Computed values

* magnesium cobalt oxide MgCoO2 (Pmc2_1, no. 26), (001)-plane biaxial strain: -1.5%: PBEsol volume per atom 11 Å3/atom
* Mo2Ag2Cu intermetallic (I4mm, no. 107): SevenNet-l3i5 (machine-learned potential) volume per atom 15 Å3/atom
* TaMoS2Se2 (P3m1), at 6 GPa: PBE+D3(BJ) volume per atom 18 Å3/atom
* GeSi2O6 (C2, no. 5), -1.2% [100] uniaxial strain: PBE largest Si–ligand distance in the first coordination shell 1.637 Å, average Poisson strain 0.190 %
* indium aluminum antimonide In2AlSb3 (I-4m2, no. 119): r2SCAN (remark: without LO-TO splitting) highest Γ-point phonon frequency 310 cm-1
* TiMo intermetallic (Cmmm, no. 65): LDA volume per atom 15 Å3/atom
* VAg3 intermetallic (Pm-3m, no. 221): LDA volume per atom 16 Å3/atom
* cadmium indium sulfide CdIn2S4 (Fd-3m, no. 227): mBJ orientationally averaged effective hole mass (harmonic average) 1.129 m_0 [observed: hole mass = 0.3 m_e]
* Ga8Te3Se3S2 (Pm, no. 6): rSCAN effective mass of electrons 0.19 m_0
* potassium lanthanum tin oxide KLaSn2O6 (P4/mmm, no. 123), (100)-plane biaxial strain: +1.6%: PBEsol unit cell dimension c 8.307 Å, D_calc 6.196 g/cm3, average distance from each atom to its closest neighbor 2.201 Å, shortest bond length from La to its first coordination sphere 2.686 Å, largest La–ligand distance in the first coordination shell 2.873 Å, ε_zz (z normal to the (100) plane) -0.882 %
* TiTaO4 (Cmmm), -1% biaxial strain in the (100) plane: LDA DOS within ~0.2 eV of E_F 0.588 states/eV per atom, maximum atom-resolved spin moment 0.000 μ_B
* TiTa2Nb3N6 (P3m1), +1.6% biaxial strain in the (0001) plane: r2SCAN lattice parameter a 2.988 Å, unit cell dimension c 17.01 Å, D_calc 9.750 g/cm3, average distance from each atom to its closest neighbor 2.226 Å, shortest bond length from Ta to its first coordination sphere 2.212 Å, largest Ta–ligand distance in the first coordination shell 2.245 Å
* AgHgClBr (P3m1, no. 156): PET-OMat-S (machine-learned potential) E_f -0.4 eV per atom
* Ti2N2ClBr (Pmm2, no. 25): PBE computed VBM–CBM gap 0.6 eV
* Te (Pm-3m, no. 221): PBEsol B_0 58 GPa [observed: Te (P3121): bulk modulus = 23 GPa (298 K, isothermal)]
* barium germanide Ba2Ge3 (Imm2, no. 44): MACE-MPA-0 (machine-learned potential) volume per atom 33 Å3/atom